PBEsol run on NaO (Immm), (010) surface, d_slab = 19.4 Å finished: surface energy = 0.51 J/m2
r2SCAN+SOC run on CaPdAgZn (R3m) finished: theoretical band gap = 0.00 eV
r2SCAN run on TaNb3Ir2Al6 (P3m1) finished: mean density of states in a window of roughly ±0.4 eV centred on E_F = 0.511 states/eV per atom, E_mix (ref. Ta2IrAl3 and Nb2IrAl3, both P63/mmc) = 0.933 meV atom⁻¹
HISS run on hexagonal TaB2, Y_Ta, Y doping level: 4.17% (remark: doubtful: the k-mesh, or the interpolation on it, may be too coarse) finished: mean density of states in a window of roughly ±0.4 eV centred on E_F = 0.239 states/eV per atom
HSE12s run on Cu2SiS3 (Fdd2), (010) surface, d_slab = 5.5 Å finished: ionization potential (IP) = 6.25 eV
r2SCAN run on In8Sn (I4/mmm), (001) surface, 5.0 Å film (remark: doubtful) finished: electron work function = 4.26 eV
LDA run on Zn3Mo2O9 (P2_1/m), Ga_Mo (site 2 of 2), substituted fraction x = 1/4 (remark: doubtful: the moment doesn't fit the electron count, so bands are partly filled on this k-mesh) finished: theoretical largest energy gap near the Fermi level = 2.715 eV, theoretical HOMO-LUMO gap = 0.000 eV
AM05 run on SrCo2Al9 (P6/mmm), Au_Co, substituted fraction x = 1/4 finished: mean density of states in a window of roughly ±0.4 eV centred on E_F = 0.272 states/eV per atom
r2SCAN+SOC run on NiCuSn4 (P4/mmm), Cd_Sn, substituted fraction x = 1/16 (remark: doubtful: it includes the strain energy of another functional's geometry) finished: substitution energy = -0.33 eV
PBEsol run on Ti3FeCoZn (I4/mmm) finished: average volume per atom = 13.3 Å3/atom
r2SCAN run on InGa4P2Sb3 (R3m), (11-20) surface, d_slab = 6.3 Å finished: electron affinity = 4.62 eV
r2SCAN+SOC run on Hf2PdCu (P4/mmm) (remark: doubtful: it includes the strain energy of another functional's geometry) finished: formation energy = -0.36 eV per atom